{"formula": "Ti₃TaTl₂C₂", "sg": "P3m1, #156", "case": "under 4.5 GPa", "xc": "HSE06", "atomic volume [A^3/atom]": 14.7}
{"formula": "Pt2AgS4", "sg": "P2/m", "xc": "PBEsol", "formation energy from the elements [eV per atom]": -0.36}